Computed values

With HSE06, we obtain for Ta2Pt2SiGe (Pm) a mean density of states in a window of roughly ±0.4 eV centred on E_F of 0.253 states/eV per atom, an isotropic shear modulus μ (Hill approximation) of 90.05 GPa, a VRH Young's modulus of 236.3 GPa, a mixing energy relative to TaPtGe and TaPtSi in the P21/m structure of 8.106 meV atom⁻¹, a Poisson's ratio from the Hill-averaged bulk and shear moduli of 0.312 and a polycrystalline longitudinal sound velocity of 4.681 km s⁻¹.
Calculations on a B-for-C substitution (next to 1 C) in C2 Y1 (C2/m, #12) (1 in 16) with r2SCAN yield a mean density of states in a window of roughly ±0.4 eV centred on E_F of 0.194 states/eV per atom.
Calculations on a neutral Ta vacancy (site 2 of 3) in Ta3NbW2Ru2 (Pmm2) (32-atom cell) with HSE06 yield a mean density of states in a window of roughly ±0.4 eV centred on E_F of 0.422 states/eV per atom.
Calculations on a Fe-for-Te substitution in hexagonal GaTe (P6₃/mmc, #194) (1 in 16) with rVV10 (remark: doubtful: the moment doesn't fit the electron count, so bands are partly filled on this k-mesh) yield a mean density of states in a window of roughly ±0.4 eV centred on E_F of 0.180 states/eV per atom, a spin polarization around the Fermi energy of -26.87 %, a total magnetic moment per cell of 2.476 Bohr magnetons and a maximum spin magnetic moment on a single atom of 2.698 Bohr magnetons.
With LDA, we obtain for Hf8 Si1 (I4/mmm, #139) a mean density of states in a window of roughly ±0.4 eV centred on E_F of 1.017 states/eV per atom.
Calculations on a neutral La-on-Au antisite defect (4-fold site) in Au3 La2 Rh1 Zn4 (P4̄m2, #115) (30-atom cell) with HISS yield a mean density of states in a window of roughly ±0.4 eV centred on E_F of 0.480 states/eV per atom.
Calculations on Co4 Ni1 (I4/m, #87) with HSE12s (remark: doubtful: the cell isn't fully relaxed) yield a mean density of states in a window of roughly ±0.4 eV centred on E_F of 0.354 states/eV per atom, a spin polarization around the Fermi energy of -38.46 % and a maximum spin magnetic moment on a single atom of 2.112 Bohr magnetons.
Calculations on neutral H at an interstitial site in Pt9 Sc2 Zn1 (P4/mmm, #123) (24-atom cell) with HSE06 yield a mean density of states in a window of roughly ±0.4 eV centred on E_F of 0.495 states/eV per atom.
Calculations on C substituting for O (3-fold site) in monoclinic BaBiO3 (C2/m) (16.7% C) with r2SCAN yield a mean density of states in a window of roughly ±0.4 eV centred on E_F of 0.351 states/eV per atom.
Calculations on a neutral Ti vacancy in Al4 Pt2 Ta1 Ti1 (Pmm2, #25) (32-atom cell) with HSE06 yield a mean density of states in a window of roughly ±0.4 eV centred on E_F of 0.454 states/eV per atom.
Calculations on Hf1 N6 Nb4 Ta1 (P6̄m2, #187) with r2SCAN yield a mean density of states in a window of roughly ±0.4 eV centred on E_F of 0.230 states/eV per atom.
Calculations on Hf1 N4 Nb1 Ti2 (P4mm, #99) with rev-vdW-DF2 yield a mean density of states in a window of roughly ±0.4 eV centred on E_F of 0.413 states/eV per atom.
Calculations on Zr substituting for Y in YSc2 (P-3m1) (1 in 9) with HSE06 yield a mean density of states in a window of roughly ±0.4 eV centred on E_F of 1.285 states/eV per atom.
With HSE06, we obtain for a vanadium-for-W substitution (site 2 of 3) in C2 N4 Ta3 W3 (P3m1, #156) (8.33% V) a mean density of states in a window of roughly ±0.4 eV centred on E_F of 0.088 states/eV per atom.
Calculations on Co substituting for Ir in MnFeIrAl (R3m) (1 in 8) with HISS yield a mean density of states in a window of roughly ±0.4 eV centred on E_F of 0.289 states/eV per atom, a spin polarization around the Fermi energy of -6.06 %, a total magnetic moment per cell of 19.4 Bohr magnetons and a maximum spin magnetic moment on a single atom of 4.152 Bohr magnetons.
Calculations on NiZnAl4 (Fddd) with AM05 yield a mean density of states in a window of roughly ±0.4 eV centred on E_F of 0.299 states/eV per atom.